Crystal	Space group	Theory	C44 [GPa]	Poisson's ratio from the Hill-averaged bulk and shear moduli	Polycrystalline longitudinal sound velocity [km s⁻¹]	Polycrystalline transverse sound velocity [km s⁻¹]	Debye temperature from elastic wave velocities [K]
SrCu2Ge	No. 166	MACE-MPA-0 (machine-learned potential)	12.45	0.255	3.756	2.154	257.9